Crystal & Symmetry & Case & Method & Remark & Result \\
\hline
Sb_Ta substitutional defect in amorphous Ta$_{40}$W$_{35}$Si$_{25}$ & - & mean value over the sites sampled & r²SCAN & a learned potential made the glass & net Bader charge of Sb -0.46 e; Bader atomic volume of Sb 20.3 Å^3; μ(Sb) 0 μ_B; nearest-neighbor distance of Sb 2.69 angstrom \\
trigonal Ta$_{2}$C & P-3m1 & antimony substitutional on tantalum (SbTa) & r²SCAN & - & Sb Bader charge -0.29 e; Sb magnetic moment 0 μ_B; Ω$_{rel}$ 3.1 Å^3; shortest antimony-carbon distance 2.52 angstrom; shortest antimony-tantalum distance 2.79 angstrom \\
additional antimony atom in the amorphous Ti$_{35}$Al$_{15}$N$_{50}$ matrix & - & initially placed in the largest voids and relaxed, averaged over sites & r²SCAN & a learned potential made the glass & atoms-in-molecules (AIM) charge on Sb in its relaxed site -1.04 e; volume of the Bader basin of Sb at its resting site 29.8 Å^3; atomic magnetic moment of Sb at a local energy minimum 0 μ_B; distance from Sb to its nearest neighbor at rest 2.47 angstrom \\
ZrC & Fm-3m & Sb on C's site & r²SCAN & - & Sb Bader charge -1.05 e; Sb magnetic moment 0 μ_B; Ω$_{rel}$ 21.6 Å^3; shortest antimony-zirconium distance 2.60 angstrom; shortest antimony-carbon distance 3.37 angstrom \\
Sb_Hf substitutional defect in amorphous Hf$_{41}$Si$_{11}$N$_{48}$ & - & mean value over the sites sampled & r²SCAN & a learned potential made the glass & net Bader charge of Sb 0.23 e; Bader atomic volume of Sb 23.8 Å^3; μ(Sb) 0 μ_B; nearest-neighbor distance of Sb 2.25 angstrom \\
bare Cu(111) & - & Sb atom (bonded to 3 Cu of the surface) of reacted SbI3 (split into Sb (on Cu) and 3 × I (on Cu)), coverage 1.14 per nm² & r2SCAN on r2SCAN+rVV10 geometries & other products may be lower & ground-state partial charge on Sb from Bader analysis 0.09 e; Bader charge of Sb with the core hole (hole charge included) -0.19 e; gain in QTAIM electron population of the adsorbate due to the core hole (exaggerates the charge transfer) 1.27 \\
cubic RuTi & Pm-3m & antimony substitutional on titanium (SbTi) & r²SCAN & - & Sb Bader charge 0.13 e; Sb magnetic moment 0 μ_B; Ω$_{rel}$ 3.6 Å^3; shortest antimony-ruthenium distance 2.69 angstrom; shortest antimony-titanium distance 3.08 angstrom \\
extra Sb atom in organosilicate glass (SiCOH) with one methyl group to three Si & - & charge state +2, averaged over the lowest-energy site in each cell & r²SCAN & the glass is a bond-switching model & net Bader charge of Sb 1.34 e; total magnetization 1 μ_B \\